Computed values

According to PBE, the (11-20) surface of BaCO3 (R3m) (5.4 Å film) has an electron affinity of 1.31 eV.
At the PBEsol level, NiAs-type AlAs (P63/mmc) shows a density of states within about 0.4 eV of the Fermi level of 0.211 states/eV per atom.
According to LDA, Co₃NiSi₈ (Pm-3m) has a density of states within about 0.4 eV of the Fermi level of 0.269 states/eV per atom.
According to PBE, a (100)-oriented PtNiGe surface (I-4m2) (5.8-Å-thick slab) has a surface energy of 1.23 J/m2.
At the PBEsol level, a neutral Cs monovacancy in Cs₂HfCl₆ (Fm-3m) (36-atom host supercell) shows a mean outward shift of the defect site's first shell of neighbours of 0.038 Å and a largest shift of a host atom of 0.039 Å.
According to PBEsol, the (100) surface of FeCo4 (C2/m) (10.7 Å film) has a density of states within about 0.2 eV of the Fermi level of 1.011 states/eV per atom, a spin polarisation near the Fermi level of -65.03 % and a largest spin moment on one atom of 2.581 μB.
At the PBE0@PBE level, rutile HfO₂ (P4₂/mnm) shows a calculated band gap of 6.58 eV. Experiment gives HfO2 (monoclinic, P21/c) a band gap of 5.7 eV.
According to vdW-DF-C09, a (100)-oriented AgCuS surface (Cmcm) (5.9-Å-thick slab) has an ionization energy of 5.49 eV.
According to PBE, a neutral Sb-on-P antisite defect (next to 5 In) in In₂AlP₂Sb (I4mm) (30-atom supercell, elemental reference states) has a defect formation energy of -0.12 eV.
According to SCAN, TiHfCN (P4/mmm) has a density of states within about 0.4 eV of the Fermi level of 0.288 states/eV per atom.
According to PBEsol, YRe₂SiC (Cmcm) has a density of states within about 0.4 eV of the Fermi level of 0.481 states/eV per atom.
At the LDA level, a (010)-oriented Ca₂GaSn surface (Amm2) (4.5-Å-thick slab) shows a work function of 2.17 eV.
According to PBE, a (11-20)-oriented BaPbSSe surface (R3m) (6.8-Å-thick slab) has a surface energy of 0.52 J/m2.
According to PET-MAD-S 1.6 (machine-learned potential), a S atom occupying a C lattice site (next to 6 Hf) in Hf₃NbC₄ (R-3m) (1/16 substitution) has a substitution energy of -0.61 eV.
At the LDA level, a (11-20)-oriented ScCoTeSe surface (P3m1) (3.7-Å-thick slab) shows a density of states within about 0.2 eV of the Fermi level of 1.161 states/eV per atom.
At the HSEsol level, a neutral Ge-on-Si antisite defect in ordered Ge₀.₅Si₀.₅O₂ (P2₁) (24-atom host supercell) shows a calculated widest gap near the Fermi level of 5.791 eV and a calculated gap between filled and empty levels of 5.791 eV.